DFT results

| formula | system | functional | remark | result |
|---|---|---|---|---|
| dissociation of adsorbed MoOCl₄ into adsorbed MoCl₄ and O on the H-covered, Si-terminated Mo₃Si(110) surface (14.8 H nm⁻²) | A = 1.35 nm² | harmonic transition-state theory on RPBE//rev-vdW-DF2 | the layer rearranges into a higher form than its reference, and a lower one may exist; it may split as it lands; the saddle has no imaginary mode on a rigid slab; the saddle is mainly another motion than the bond's breaking; may be too fast, as any rise to the separated fragments isn't counted | decadic logarithm of the forward rate coefficient in s⁻¹ at 200 °C 2.8; decadic logarithm of the forward rate coefficient in s⁻¹ at 300 °C 4.5; decadic logarithm of the forward rate coefficient in s⁻¹ at 400 °C 5.6 |
| SiO₂(101) (α-cristobalite, single SiOH: 4.9 nm⁻²) | C atom (in C8H19HfN2O2; bonded to 2 H, N and C; one of 2 alike) of the adsorbed product of the step O-Hf(NEtMe)3* + AcOH → O-Hf(NEtMe)2(OAc)* + HNEtMe (earlier: Hf(NEtMe)4 binds at O-H and loses NEtMe as HNEtMe), surface coverage 0.61 nm⁻² | PBEsol ΔSCF on r2SCAN+rVV10 geometries | not checked against measurements; the product may have lower forms | C 1s chemical shift referenced to the carbon atom bonded to 2 H, N and C in the free tetrakis(ethylmethylamido)hafnium molecule -0.27 eV |
| amorphous In-Ga oxide (In:Ga = 1:5) | O atom (bonded to 3 Ga; 2.81 Å from the defect) at interstitial H (charge -1; as a hydroxyl; nearest metals Ga at 2.2 Å, Ga at 2.4 Å, In at 2.7 Å, In at 3.0 Å and Ga at 3.2 Å) | LAK on r2SCAN geometries | such values missed their lab check; a learned potential made the glass; metals trap two of the electrons, and in HSE06 such forms are almost never as stable as charge +1; includes a lasting rearrangement of the glass | ¹⁷O NMR quadrupolar coupling parameter C_Q 6.82 MHz |
| unpassivated monoclinic WO₃(001) surface | reaction WF6 → WF5* + F* (dissociative adsorption), surface supercell of 1.08 nm² | r2SCAN+rVV10 | not checked against measurements | E_ads before reaction (negative = bound) -0.68 eV; energy of reaction, from isolated reactants to product -0.58 eV; reaction energy for the lowest-energy site found, from separated reactants to product -0.97 eV |